DFT results

GGA-PBEsol gives ordered CdSe0.2Te0.8 (I-4) (ε_[110] = +4.5%, uniaxial) a mean electron mass of 0.05 electron masses.